We ran PBE+U on Bi2FeAlO6 (R3) (+6.75% shear strain between [1-100] and [0001]) and found that its magnetic moment is 0.50 μB per atom.
We ran BLYP on Pb2SSe (R-3m) (started as Cm) and found that its formation energy is -0.68 eV per atom.